First-principles data

formula  space group  theory  result
Hf5Ge3  #193  DFT (PBE)  enthalpy of formation -0.67 eV/atom
HfSnO3  #148  r2SCAN+rVV10  electron effective mass 0.98 m0